DFT results

| formula | symmetry | functional | result |
|---|---|---|---|
| Hf5Fe6Al | Immm | DFT (r2SCAN) | Hf 5d PDOS at EF (states/eV/Hf atom) 0.10; Fe 3d PDOS at EF (states/eV/Fe atom) 0.21; Al 3p PDOS at EF (states/eV/Al atom) 0.20 |
| CaCuZn3 | Cmcm, No. 63 | DFT (r2SCAN) | Ca 3d PDOS at EF (states/eV/Ca atom) 0.66; Cu 3d PDOS at EF (states/eV/Cu atom) 0.078; Zn 3d PDOS at EF (states/eV/Zn atom) 0.007 |